DFT results

* In4SnSe8 (R3m), +3% uniaxial strain along [1-100], other dimensions held: r2SCAN nearest-neighbor distance averaged over all atoms 2.663 angstrom, distance from tin to the closest atom in its first coordination shell 2.651 angstrom, maximum first-shell bond length around tin 2.880 angstrom
* Ba3Be3As2PH3 (R3), +2.4% biaxial strain in (10-10), no Poisson relaxation: HSE06 nearest-neighbor distance averaged over all atoms 1.955 angstrom, distance from hydrogen to the closest atom in its first coordination shell 1.464 angstrom, maximum first-shell bond length around hydrogen 1.464 angstrom